compound & symmetry & case & method & remark & result \\
\hline
FeCoF4 & #65 & under uniaxial strain of -2.4% in the [010] direction, other dimensions fixed & SCAN & - & maximum site-projected spin moment 3.689 μB \\
La2Ti2O5Se & #123 & - & LAK & - & electronic DOS in a window of about ±0.2 eV centered on the Fermi energy 0.368 states/eV per atom \\
Mn2P2O7 & #14 & - & PBE0 & not the ground state & magnetic moment 0.91 μ_B/atom \\
Sr3O2Se & P-3m1 & on the lattice of Sr3O2S & AM05 & - & computed minimum direct band gap 2.129 eV \\